Computed values

Cs2TeCl4Br2 (I4/mmm), (100) surface, 7.5 Å film
functional: DFT-LDA
valence band maximum below the vacuum level: 6.54 eV

CuAl5 (P-6m2)
functional: r²SCAN
near-Fermi-level density of states (DOS, window half-width ≈ 0.4 eV): 0.383 states/eV per atom

Li$_2$RhGa (F-43m)
functional: r²SCAN
calculated band gap E$_g$: 0.00 eV

Sr$_2$Pd$_3$Ge (R-3m), neutral V$_{\mathrm{Sr}}$, supercell of 24 atoms
functional: r²SCAN
near-Fermi-level density of states (DOS, window half-width ≈ 0.4 eV): 0.332 states/eV per atom

AgAuAs2O4 (Pm)
functional: r2SCAN+D3(BJ)
E$_f$: -0.74 eV atom⁻¹

W3MoS3Se5 (P3m1), Cl substituting for Se (site 1 of 5), 1 in 15
functional: DFT-LDA
remark: doubtful: it includes the strain energy of another functional's geometry
substitution energy E$_{sub}$: 0.76 eV

BaPd4B (Pnma), (001) surface, 11.9 Å film
functional: r²SCAN
vacuum work function: 2.89 eV

HfZr$_2$ (P6/mmm), neutral Hf$_{\mathrm{i}}$, 36-atom simulation cell, Zr-rich chemical potentials
functional: r2SCAN+SOC
remark: doubtful: it includes the strain energy of another functional's geometry
defect formation energy: 4.72 eV

Nb5Fe (Cmmm), (100) surface, 4.5 Å film
functional: MS-B86bl
remark: doubtful: it includes the strain energy of another functional's geometry
specific surface energy: 2.24 J m⁻²

Mg$_2$Zn$_3$CdSe$_4$Te$_2$ (Cm)
functional: r²SCAN
cell volume per atom: 26.8 Å³ per atom

HfCoPt$_2$ (P4/mmm), Au$_{\mathrm{Pt}}$, 6.25% Au doping
functional: GGA-PBEsol
length of lattice vector a: 3.865 Å
lattice parameter c: 3.933 Å
average bond length at the dopant site (12 nearest neighbors): 2.768 Å
volume change per atom: 0.341 %

MgAu6Zn5 (Immm)
functional: BEEF-vdW
near-Fermi-level density of states (DOS, window half-width ≈ 0.4 eV): 0.232 states/eV per atom

Rb$_2$BaCd$_2$Se$_2$S$_2$ (Cm)
functional: AK13
calculated band gap E$_g$: 3.19 eV

Ba$_2$Cu$_4$SnSb$_3$ (P-4m2), neutral B$_{\mathrm{i}}$, pure-element reservoirs, 30-atom supercell
functional: r2SCAN+D3(BJ)-ATM
defect formation energy: 2.36 eV

U$_2$PdS$_4$ (Fdd2)
functional: HISS
calculated widest gap in the density of states around E$_F$: 1.287 eV
calculated HOMO-LUMO gap: 1.287 eV
largest on-site spin moment: 1.868 μ_B

Co5Pd3 (P3m1), (11-20) surface, 6.5 Å film
functional: DFT-LDA
calculated band gap E$_g$: 0.00 eV